## bare TiN(100) against amorphous SiO2 terminated by 4.1 OH per nm², initial uptake of bis(tert-butylimido)bis(dimethylamido)molybdenum after the inhibitor 3-hexyne (100 Pa; a layer with a one-molecule gap in each cell wherever it stays), precursor partial pressure 10 Pa
transition-state theory on optB88-vdW//r²SCAN+rVV10 (no better than guessing on published processes) results
remark: r2SCAN+rVV10 missed its lab check on sticking probabilities; first steps on ideal surfaces, not a film's selectivity; one patch of a glass that a learned potential made; the limits are for a further step that takes 1 s or no time; the slab has a lower form; this approach missed its lab check on selectivity; uptake on SiO2 may be too high; uptake on TiN(100) is rough
log₁₀ of uptake rate on TiN(100) over SiO2 (lower limit, 150 °C): -17.0
log₁₀ of uptake rate on TiN(100) over SiO2 (lower limit, 250 °C): -18.2
log₁₀ of uptake rate on TiN(100) over SiO2 (lower limit, 350 °C): -18.9
log10 of the TiN(100)/SiO2 uptake rate ratio, upper limit, at 150 °C: -14.6
log10 of the TiN(100)/SiO2 uptake rate ratio, upper limit, at 250 °C: -14.0
log10 of the TiN(100)/SiO2 uptake rate ratio, upper limit, at 350 °C: -13.5